1. [IrCl4(H2O)2]- (solvent: water), octahedral, S = 0: ωB97M-V/SMD//B3LYP-D4 with no outer waters Ir IAO atomic charge 1.00 e, mean IAO partial charge on the Cl ligands -0.59 e, average IAO charge per water ligand 0.18 e, charge of the most positive hydrogen atom in the intrinsic atomic orbital basis 0.436 e